When MgPd4Sn3 in I4/mmm, no. 139 is calculated with DFT-r2SCAN (remark: metallic, and in good metals electrons carry most of the heat), the bulk over shear modulus is 4.78, the longitudinal sound speed is 3.99 km/s, the transverse sound speed is 1.62 km/s, the mean sound speed is 1.83 km/s, the Debye temperature is 209 K and the minimum lattice thermal conductivity is 0.59 W/(m K).
When Li6TlIrO6 in R-3m is calculated with DFT-r2SCAN, the bulk over shear modulus is 1.91, the longitudinal sound speed is 5.25 km/s, the transverse sound speed is 2.92 km/s, the mean sound speed is 3.25 km/s, the Debye temperature is 450 K and the minimum lattice thermal conductivity is 1.3 W/(m K).